With at 0 K, r2SCAN+rVV10, we obtain for rhombohedral CaAgBr3 (calcium silver bromide) (R3c) a largest clamped Pockels coefficient r of 1.92 pm/V, a largest clamped n³r of 13.5 pm/V and a clamped n³r over the permittivity along the field in the best direction of 1.61 pm/V. With r2SCAN+D4, we obtain for CuGeSe2Br (P21/m) a volume of 25 Å³/atom. With DFT-HSE06, we obtain for Ga2PSCl (P3m1) a theoretical band gap of 1.9 eV. With r2SCAN+rVV10, we obtain for r-BS (R-3m) a net magnetic moment of 0.0 μB/atom. Calculations on monoclinic As2S15Zn12 (Cm) with r2SCAN+rVV10 yield a net magnetic moment of 0.0 μB/atom. With DFT-HSE06, we obtain for orthorhombic La2MgO4 (lanthanum magnesium oxide) (Cmce) a theoretical least direct gap of 4.56 eV. With r2SCAN+rVV10, averaged at 300 K, we obtain for Ca3Sn4Te7 (R3) a mean hole mass of 0.31 mₑ. With DFT-r2SCAN, we obtain for tetragonal AcPt2Be2C (actinium platinum beryllium carbide) (I4/mmm) a phonon-limited resistivity at 300 K along the best direction in r2SCAN of 6.19 μΩ cm, a ratio of the highest to the lowest resistivity by direction in r2SCAN of 8.41, a phonon-limited resistivity at 77 K by Ziman's formula in r2SCAN of 1.40 μΩ cm, a rise of the phonon-limited resistivity with temperature at 300 K in r2SCAN of 0.401 % per K, a Drude lifetime of the electrons at 300 K in r2SCAN of 21.9 fs and a plasma energy in r2SCAN of 5.05 eV.